First-principles data

* AgYSrSSe₂ [Cmcm]: HSE06 average volume per atom 25 Å3/atom
* Pd₂CoFeP₂ [P4̄m2], point defect Ag_{Pd}, 1 out of 8: HSE06 N(E) within ~0.4 eV of E_F 0.289 states/eV per atom